formula; symmetry; measured; theory; remark; result
pyrochlore Sn2La2O7; -; -; r2SCAN; without LO-TO splitting; highest-frequency Γ mode without LO–TO splitting 686 cm^-1
Nb7B4C4; Immm; -; r²SCAN+rVV10; -; formation energy per atom -0.78 eV/atom
TiPN3; Pmc21, #26; -; r²SCAN, of the electrons alone, at long wavelengths; -; "index of refraction (n) 2.640; birefringence Δn 0.473"
TaBO4; I41/a, #88; -; r2SCAN; -; "ε_inf 5.30; lowest optical phonon frequency 165 cm^-1; maximum phonon frequency ω_max at Γ (with NAC) 1050 cm^-1; spectral width with ε′ < 0 between 770 and 1250 cm⁻¹ 133 cm^-1"
HCl; P63/m; HCl (β, Fm-3m): density = 1.47 g/cm³ (107 K); r²SCAN+rVV10; -; "mass per unit volume 1.61 g/cm3; decomposition energy (negative if stable) 18 meV per atom; cohesion energy 2.44 eV/atom"
ScLiSe2; P3m1, #156; -; r²SCAN, of the electrons alone, at long wavelengths; -; "index of refraction (n) 2.484; birefringence Δn 0.486"
NaCl-type TlBr; -; -; r2SCAN; -; net magnetization 0.00 μB per atom
Na2GeO3; Cmc21; -; r2SCAN; -; "largest squared coupling factor of the longitudinal thickness mode 12.8 %; maximum longitudinal piezoelectric coefficient d33 14.3 pC/N; piezoelectric coefficient e33 along the direction of its maximum 0.92 C/m²; max. clamped-film piezoelectric constant e31,f 0.64 C/m²; maximum piezoelectric voltage constant g33 176.6 mV m/N; maximum piezoelectric energy-harvesting FOM (e31,f)²/(ε_0ε_r) 5.4 GPa"
ordered Rb0.5K0.5IO3; P21/c, #14; -; HSE06; -; computed E_gap 5.57 eV
SiS4; I-42d, #122; -; r²SCAN+rVV10; -; "mass per unit volume 2.17 g/cm3; cohesion energy 3.73 eV/atom"
PtRb2I4; P4/mmm, #123; -; r²SCAN+rVV10; -; formation energy per atom -1.03 eV/atom
AlLiP2S6; P-31c, #163; -; r²SCAN+rVV10; -; "ω_max(Γ) without LO-TO splitting 583 cm^-1; position of the strongest Raman peak between 120 and 400 cm⁻¹ 390 cm^-1; Raman efficiency of the most intense line between 120 and 400 cm⁻¹ 1750.6 10⁻⁹ per cm and steradian; total Raman scattering efficiency in the 120–400 cm⁻¹ range (excluding LO modes) 3510.8 10⁻⁹ per cm and steradian; integrated intensity of the strongest Raman peak between 120 and 400 cm⁻¹ relative to the whole spectrum 47 %"